Q: What does r2SCAN meta-GGA give for cubic Ge3N4 [I-43d] (remark: doubtful: it includes the strain energy of another functional's geometry)?
A: The formation enthalpy is -0.1 eV/atom.
Experimentally, Ge3N4 (phase not stated) has a formation enthalpy of -67 kJ/mol (298 K).

Q: What does r2SCAN meta-GGA give for hexagonal HfRe2 [P63/mmc] (biaxially strained by +1.5% in the (0001) plane, cell otherwise fixed) (remark: without LO-TO splitting)?
A: The maximum zone-center phonon frequency (no LO-TO splitting) is 230 cm-1.

Q: What does PET-MAD-S 1.6 (machine-learned potential) give for TiVSi2 [Cmmm] (remark: without LO-TO splitting)?
A: The maximum zone-center phonon frequency (no LO-TO splitting) is 378 cm-1.

Q: What does DFT (PBE) give for hexagonal Cu6ZnGe [P-6m2] ((0001) biaxial strain, ε = -1.6%)?
A: The density of states N(E) averaged over approximately EF ± 0.2 eV is 0.290 states/eV per atom.

Q: What does rSCAN give for B2 NbRu?
A: The density of states N(E) averaged over approximately EF ± 0.2 eV is 1.508 states/eV per atom and the Fermi velocity averaged over the Fermi surface is 3.337 10⁵ m/s.

Task: estimate the CHGNet 0.3.0 (machine-learned potential) result for NiAs-type PtBi [P63/mmc].
Answer: softest optical mode frequency at q = 0 (negative if unstable) -53.60 cm-1

Task: estimate the rev-vdW-DF2 result for monoclinic B2NP [C2/m] (remark: without LO-TO splitting).
Answer: maximum zone-center phonon frequency (no LO-TO splitting) 1232 cm-1

Q: What does DFT (PBEsol) give for monoclinic ZnSiO3 [Cm] (+1% axial strain in the [001] direction)?
A: The ΔE vs. the undeformed cell is 0.263 meV atom⁻¹ and the uniaxial tensile stress (negative in compression) is 0.865 GPa.

Q: What does rev-vdW-DF2 give for W2S3Te [Imm2] (+1% uniaxial strain along [100], other dimensions held)?
A: The ΔE vs. the undeformed cell is 1.277 meV atom⁻¹ and the uniaxial tensile stress (negative in compression) is 1.987 GPa.

Task: estimate the HSE06@PBE result for rhombohedral MgAl2HfO6 [R32].
Answer: computed min. direct gap 5.551 eV

Q: What does PBE0 give for CdHfSi2O7 [C2]?
A: The computed band gap is 6.1 eV.

Task: estimate the DFT (PBE) result for Hg2ZnS2Se [P3m1] (-1% uniaxial strain along [1-100]).
Answer: softest optical mode frequency at q = 0 (negative if unstable) 22.67 cm-1

Q: What does r2SCAN meta-GGA give for Cd2Zn2S3Se [P3m1]?
A: The average electron effective mass is 0.16 mₑ.

Q: What does DFT (PBE) give for monoclinic AuGaO3 [C2/c]?
A: The unit cell dimension a is 4.102 Å, the b is 10.59 Å, the lattice parameter c is 6.085 Å, the density is 8.207 g/cm3, the ⟨dNN⟩ is 1.990 Å and the angle between the a and c axes of the conventional cell is 105.5 degrees.

Task: estimate the PBE+U result for rhombohedral Cs2Co3ZrF12 [R-3m].
Answer: computed lowest unoccupied minus highest occupied band energy on the Brillouin-zone sampling grid (can exceed the band gap, 0 if smaller than 0.1 eV) 3.22 eV

Q: What does DFT (PBE) give for monoclinic Pb2ScTaS6 [C2/m] (+1% axial strain in the [100] direction)?
A: The computed min. direct gap is 0.739 eV.

Q: What does r²SCAN+D3(BJ) give for trigonal SnGeSe4 [P-3m1] (-1.2% axial strain in the [0001] direction)?
A: The average strain perpendicular to the loading direction is 0.114 %.

Q: What does DFT (PBE) give for hexagonal Mn2CoCuGe2 [P-6m2]?
A: The density of states N(E) averaged over approximately EF ± 0.2 eV is 0.691 states/eV per atom, the near-EF spin polarization is -15.51 % and the largest atomic spin magnetic moment is 2.614 μB.

Q: What does SCAN give for trigonal Sn2SbAuTe5 [P3m1]?
A: The density of states N(E) averaged over approximately EF ± 0.2 eV is 0.561 states/eV per atom.

Task: estimate the PBE+D3(BJ) result for InVS2Se2 [P3m1] (on the lattice of BiVS2Se2).
Answer: density of states N(E) averaged over approximately EF ± 0.2 eV 0.535 states/eV per atom, near-EF spin polarization -17.58 % and largest atomic spin magnetic moment 0.826 μB

Q: What does BLYP give for rhombohedral In6As [R-3m]?
A: The cell volume per atom is 39 A^3/atom.

Q: What does DFT (PBEsol) give for rhombohedral TaNbSi2 [R-3m]?
A: The cell volume per atom is 17 A^3/atom.

Q: What does HSE06 hybrid DFT give for CrSb2F12 [P-1]?
A: The computed band gap is 2.1 eV.

Q: What does DFT (PBEsol) give for rocksalt TaC (remark: without LO-TO splitting)?
A: The maximum zone-center phonon frequency (no LO-TO splitting) is 561 cm-1.